ruthenium (Ru) (space group P63/mmc), ordered alloy with Hf substituting for 1 of 16 Ru atoms, electrically neutral P-6m2 cell of Ru15Hf, tensile test along [0001], fully relaxed apart from the imposed strain
functional: r²SCAN
remark: run without spin, though a magnetic state lies lower at the highest stress
volume change at 15% tensile strain: 8.6 %

zirconium carbide (ZrC) (space group Fm-3m), [110] tensile deformation with full transverse and shear relaxation
functional: r²SCAN
volume change at 1% tensile strain: 0.6 %
volume change at 2.5% tensile strain: 1.5 %
volume change at 5% tensile strain: 3.0 %
volume change at 7.5% tensile strain: 4.6 %
volume change at 10% tensile strain: 6.1 %
volume change at 12.5% tensile strain: 7.8 %

iridium oxide (IrO2) (space group P42/mnm), rutile-type, [010] shear of (001) planes, otherwise stress-free
functional: r²SCAN
remark: run without spin, though a magnetic state lies lower at the highest stress
relative volume change at 1.4% shear strain: 0.0 %
relative volume change at 3.5% shear strain: 0.0 %
relative volume change at 7% shear strain: -0.2 %
relative volume change at 10.5% shear strain: -0.4 %
relative volume change at 14% shear strain: -0.8 %
relative volume change at 17.5% shear strain: -1.5 %

tungsten (W) (space group Im-3m), ordered alloy with Nb substituting for 1 of 16 W atoms, neutral W15Nb supercell, space group Pm-3m, uniaxial tension along [100], transverse stresses relaxed
functional: r²SCAN
volume change at 1% tensile strain: 0.5 %
volume change at 2.5% tensile strain: 1.2 %
volume change at 5% tensile strain: 2.3 %
volume change at 7.5% tensile strain: 3.3 %
volume change at 10% tensile strain: 4.2 %
volume change at 12.5% tensile strain: 4.9 %

ZnS (space group F-43m), in tension along [110], other stresses relaxed
functional: r²SCAN
volume change at 1% tensile strain: 0.4 %
volume change at 2.5% tensile strain: 1.0 %
volume change at 5% tensile strain: 1.8 %
volume change at 7.5% tensile strain: 2.6 %
volume change at 10% tensile strain: 3.2 %
volume change at 12.5% tensile strain: 3.8 %

AlP (space group F-43m), in tension along [110], other stresses relaxed
functional: r²SCAN
volume change at 1% tensile strain: 0.5 %
volume change at 2.5% tensile strain: 1.2 %
volume change at 5% tensile strain: 2.3 %
volume change at 7.5% tensile strain: 3.3 %
volume change at 10% tensile strain: 4.2 %
volume change at 12.5% tensile strain: 4.9 %

nickel germanide (NiGe) (space group Pnma), MnP prototype, b < a < c setting, pure shear stress on (010) along [100], other strains free to relax
functional: r²SCAN
relative volume change at 18.6% shear strain: 3.0 %
relative volume change at 21% shear strain: 3.4 %

SiC (space group P63mc), 6H polytype, in tension along [0001], other stresses relaxed
functional: r²SCAN
volume change at 1% tensile strain: 0.8 %
volume change at 2.5% tensile strain: 2.1 %
volume change at 5% tensile strain: 4.4 %
volume change at 7.5% tensile strain: 6.7 %
volume change at 10% tensile strain: 9.1 %
volume change at 12.5% tensile strain: 11.5 %

zirconium nitride (ZrN) (space group Fm-3m), compressive loading in the [111] direction, uniaxial stress state
functional: r²SCAN
relative volume change at 0.8% compressive strain: -0.3 %
relative volume change at 2% compressive strain: -0.8 %
relative volume change at 4% compressive strain: -1.6 %
relative volume change at 6% compressive strain: -2.5 %
relative volume change at 8% compressive strain: -3.4 %
relative volume change at 10% compressive strain: -4.2 %

nickel disilicide (NiSi2) (space group Fm-3m), fluorite structure, uniaxial tension along [100], all other stress components relaxed
functional: r²SCAN
volume change at 15% tensile strain: 4.3 %
volume change at 17.5% tensile strain: 5.3 %
volume change at 20% tensile strain: 6.3 %
volume change at 22.5% tensile strain: 7.4 %
volume change at 25% tensile strain: 8.4 %
volume change at 27.5% tensile strain: 9.4 %

tungsten carbide (WC) (space group P-6m2), WC prototype, tensile loading in the [2-1-10] direction at a fixed negative pressure of magnitude 2 GPa, other stresses relaxed, stress and strain referenced to the hydrostatic state
functional: r²SCAN
volume change at 1% tensile strain: 0.6 %
volume change at 2.5% tensile strain: 1.4 %
volume change at 5% tensile strain: 2.8 %
volume change at 7.5% tensile strain: 4.2 %
volume change at 10% tensile strain: 5.7 %
volume change at 12.5% tensile strain: 7.0 %